Simulation summary

Q: What does DFT-r2SCAN give for the (101) facet of NbO2 [P21/c]?
A: The E_surf is 1.36 J m⁻².

Q: What does DFT-r2SCAN give for the (10-2) facet of Sc5Zr2Ta3Os10 [C2/m]?
A: The E_surf is 2.80 J m⁻².

Q: What does r2SCAN+rVV10 give for the (11-20) facet of COS [R3m]?
A: The E_surf is 0.09 J m⁻².

Q: What does DFT-r2SCAN give for the (0001) facet of CsNb3O6 [R-3] (remark: may be polar)?
A: The E_surf is 0.63 J m⁻².

Task: estimate the DFT-r2SCAN result for the (33-1) surface of Mg2ZnS3 [Cc].
Answer: E_surf 0.63 J m⁻²

Task: estimate the r2SCAN+rVV10 result for the (001) facet of SrCaHf2O6 [Pmn21].
Answer: E_surf 1.62 J m⁻²

Task: estimate the r2SCAN+rVV10 result for the (110) surface of BeHgSi2As4 [I-4].
Answer: E_surf 0.85 J m⁻²

Task: estimate the DFT-r2SCAN result for the (011) facet of HgSO4 [Pmn21].
Answer: E_surf 0.26 J m⁻²